Calculations on Mo3VS7Se (space group Cm, No. 8) (+3.38% shear deformation between [001] and [010]) with PBE+D3(BJ) (remark: doubtful) yield a DOS within ~0.4 eV of E_F of 0.258 states/eV per atom.
With r2SCAN, we obtain for InGa2As3 (space group Imm2, No. 44) an atomic volume of 24.5 Å3/atom.